At the r²SCAN level, the (10-10) face of V2W in No. 164 (3.7 Å thick layer) shows a mean nearest-neighbour distance of 2.306 angstrom, an extent of the slab's atomic coordinates along the surface normal of 2.061 angstrom and a minimum interatomic distance of 2.174 angstrom. At the GGA-PBEsol level, a (0001) film of Mn3Co (about 8 Å thick, with Ir for the outermost Co) shows a mean nearest-neighbour distance of 2.324 angstrom, a vertical distance between the top and bottom atoms of 6.115 angstrom and a nearest-neighbor distance between a substituted site and the rest of the film of 2.461 angstrom. At the GGA-PBEsol level, a (001) film of ZrMnGe (thickness ≈ 14 Å, indices referred to the ordered cell, Ta substituted for the outermost Zr) shows a mean nearest-neighbour distance of 2.508 angstrom, a vertical distance between the top and bottom atoms of 9.954 angstrom and a nearest-neighbor distance between a substituted site and the rest of the film of 2.473 angstrom. According to GGA-PBEsol, the (001) face of rock-salt USb (18.3 Å thick layer) has a mean nearest-neighbour distance of 3.030 angstrom, an extent of the slab's atomic coordinates along the surface normal of 15.81 angstrom and a minimum interatomic distance of 2.967 angstrom. At the HSE level, the (11-20) face of Al3B2As5 in No. 160 (7.5 Å thick layer) shows a mean nearest-neighbour distance of 2.202 angstrom, an extent of the slab's atomic coordinates along the surface normal of 6.656 angstrom and a minimum interatomic distance of 2.039 angstrom. According to r²SCAN, the (010) face of YRh2Bi2 in No. 59 (9.5 Å thick layer) has a mean nearest-neighbour distance of 2.763 angstrom, an extent of the slab's atomic coordinates along the surface normal of 7.434 angstrom and a minimum interatomic distance of 2.708 angstrom. At the r²SCAN level, the (11-20) face of Ti4SnN2O in No. 187 (6.1 Å thick layer) shows a mean nearest-neighbour distance of 2.122 angstrom, an extent of the slab's atomic coordinates along the surface normal of 5.423 angstrom and a minimum interatomic distance of 1.949 angstrom. At the r²SCAN level, the (001) face of Au2Ag8In in No. 12 (12.5 Å thick layer) shows a mean nearest-neighbour distance of 2.838 angstrom, an extent of the slab's atomic coordinates along the surface normal of 11.74 angstrom and a minimum interatomic distance of 2.798 angstrom. At the HSE level, the (010) face of In3Al2P3Sb2 in No. 8 (8.4 Å thick layer) shows a mean nearest-neighbour distance of 2.482 angstrom, an extent of the slab's atomic coordinates along the surface normal of 7.580 angstrom and a minimum interatomic distance of 2.325 angstrom. At the r²SCAN level, the (100) face of LaCoSi3 in No. 107 (8.3 Å thick layer) shows a mean nearest-neighbour distance of 2.420 angstrom, an extent of the slab's atomic coordinates along the surface normal of 6.285 angstrom and a minimum interatomic distance of 2.190 angstrom. At the GGA-PBEsol level, a (100) film of Ni2Si (thickness ~8 Å, Pt replacing the outermost Ni atoms) shows a mean nearest-neighbour distance of 2.248 angstrom, a vertical distance between the top and bottom atoms of 7.311 angstrom and a nearest-neighbor distance between a substituted site and the rest of the film of 2.347 angstrom. At the r²SCAN level, the (10-10) face of Y2Ir3Ga in No. 194 (14.2 Å thick layer) shows a mean nearest-neighbour distance of 2.686 angstrom, an extent of the slab's atomic coordinates along the surface normal of 12.85 angstrom and a minimum interatomic distance of 2.518 angstrom. According to r2SCAN+D3(BJ), a sheet of Hf2TaSn2Se10 in No. 12 (2-layer) has a mean nearest-neighbour distance of 2.632 angstrom, a vertical distance between the top and bottom atoms of 9.552 angstrom and an average interlayer spacing of 6.198 angstrom. According to GGA-PBEsol, the (001) face of HgSe in No. 59 (19.2 Å thick layer) has a mean nearest-neighbour distance of 2.598 angstrom, an extent of the slab's atomic coordinates along the surface normal of 15.07 angstrom and a minimum interatomic distance of 2.452 angstrom. According to r²SCAN, the (100) face of LaPdCuSn2 in No. 11 (9.1 Å thick layer) has a mean nearest-neighbour distance of 2.726 angstrom, an extent of the slab's atomic coordinates along the surface normal of 7.376 angstrom and a minimum interatomic distance of 2.580 angstrom. According to GGA-PBEsol, a (110) film of Ti2TaBi (thickness ~12 Å, As replacing the outermost Bi atoms) has a mean nearest-neighbour distance of 2.761 angstrom, a vertical distance between the top and bottom atoms of 9.881 angstrom and a nearest-neighbor distance between a substituted site and the rest of the film of 2.881 angstrom. According to HSE, the (010) face of Ba3SiI2 in No. 70 (3.5 Å thick layer) has a mean nearest-neighbour distance of 3.251 angstrom, an extent of the slab's atomic coordinates along the surface normal of 0.006 angstrom and a minimum interatomic distance of 3.025 angstrom. At the GGA-PBEsol level, a (100) film of Ca3Mg2Zn2 (thickness ≈ 11 Å, indices referred to the ordered cell, Al substituted for the outermost Mg) shows a mean nearest-neighbour distance of 2.813 angstrom, a vertical distance between the top and bottom atoms of 8.379 angstrom and a nearest-neighbor distance between a substituted site and the rest of the film of 2.596 angstrom. At the r²SCAN level, the (110) face of La6Co2N in No. 12 (7.5 Å thick layer) shows a mean nearest-neighbour distance of 2.424 angstrom, an extent of the slab's atomic coordinates along the surface normal of 5.792 angstrom and a minimum interatomic distance of 2.233 angstrom. According to r²SCAN, the (001) face of YCu4 in No. 139 (6.7 Å thick layer) has a mean nearest-neighbour distance of 2.442 angstrom, an extent of the slab's atomic coordinates along the surface normal of 4.534 angstrom and a minimum interatomic distance of 2.347 angstrom. According to r²SCAN, the (001) face of Ba2Mg2Ga in No. 15 (11.2 Å thick layer) has a mean nearest-neighbour distance of 3.028 angstrom, an extent of the slab's atomic coordinates along the surface normal of 10.12 angstrom and a minimum interatomic distance of 2.661 angstrom. At the r²SCAN level, the (100) face of Zr4RhGa in No. 97 (13.3 Å thick layer) shows a mean nearest-neighbour distance of 2.722 angstrom, an extent of the slab's atomic coordinates along the surface normal of 11.52 angstrom and a minimum interatomic distance of 2.548 angstrom. According to r²SCAN, the (010) face of Cu6Zn5Al in No. 65 (18.9 Å thick layer) has a mean nearest-neighbour distance of 2.518 angstrom, an extent of the slab's atomic coordinates along the surface normal of 16.66 angstrom and a minimum interatomic distance of 2.481 angstrom. At the r²SCAN level, the (10-10) face of HfV2B6 in No. 191 (9.1 Å thick layer) shows a mean nearest-neighbour distance of 1.932 angstrom, an extent of the slab's atomic coordinates along the surface normal of 7.680 angstrom and a minimum interatomic distance of 1.702 angstrom. According to HSE, the (100) face of Cu2CdSiS4 in No. 121 (13.5 Å thick layer) has a mean nearest-neighbour distance of 2.198 angstrom, an extent of the slab's atomic coordinates along the surface normal of 13.82 angstrom and a minimum interatomic distance of 2.072 angstrom. At the GGA-PBEsol level, a (110) film of FeCoZn (thickness ~10 Å, Rh replacing the outermost Co atoms) shows a mean nearest-neighbour distance of 2.404 angstrom, a vertical distance between the top and bottom atoms of 8.675 angstrom and a nearest-neighbor distance between a substituted site and the rest of the film of 2.437 angstrom. At the r²SCAN level, the (010) face of La8Ag2Al in No. 12 (7.7 Å thick layer) shows a mean nearest-neighbour distance of 3.095 angstrom, an extent of the slab's atomic coordinates along the surface normal of 5.570 angstrom and a minimum interatomic distance of 2.839 angstrom. At the r²SCAN level, the (100) face of CoNiSi2 in No. 4 (13.2 Å thick layer) shows a mean nearest-neighbour distance of 2.263 angstrom, an extent of the slab's atomic coordinates along the surface normal of 12.40 angstrom and a minimum interatomic distance of 2.196 angstrom. At the r²SCAN level, the (101) face of V8Cr in No. 139 (8.4 Å thick layer) shows a mean nearest-neighbour distance of 2.420 angstrom, an extent of the slab's atomic coordinates along the surface normal of 7.114 angstrom and a minimum interatomic distance of 2.362 angstrom. According to r²SCAN, the (11-20) surface of Bi2AsS in R-3m (8.0 Å film) has a mean nearest-neighbour distance of 2.750 angstrom, an extent of the slab's atomic coordinates along the surface normal of 6.271 angstrom and a minimum interatomic distance of 2.734 angstrom. According to GGA-PBEsol, a (10-10) film of La2Pd6Al (thickness ≈ 10 Å, indices referred to the ordered cell, Lu substituted for the outermost La) has a mean nearest-neighbour distance of 2.533 angstrom, a vertical distance between the top and bottom atoms of 7.861 angstrom and a nearest-neighbor distance between a substituted site and the rest of the film of 2.714 angstrom. At the r2SCAN+rVV10 level, a sheet of Mg2CoBr6 in No. 162 (2-layer) shows a mean nearest-neighbour distance of 2.613 angstrom, a vertical distance between the top and bottom atoms of 9.205 angstrom and an average interlayer spacing of 6.252 angstrom.